V_O + NH complex near the a-Al2O3/a-InGaZn4O7 interface, z = 0.2 Å into amorphous Al2O3, with z = 0 at interface 1 by DFT (r2SCAN) (remark: one site in one model; one charge is only metastable; the passivant doesn't stay bonded at the defect; the same calculation in HSE06 missed its lab check) -> transition level above valence band of amorphous InGaZn4O7 (0/-1) 4.25 eV, transition level above valence band of amorphous InGaZn4O7 (0/-2) 2.85 eV